Simulation summary

| Compound | Symmetry | Functional | Theoretical smallest direct gap [eV] |
|---|---|---|---|
| AlKSe2 | I4/mcm | revTPSS | 3.229 |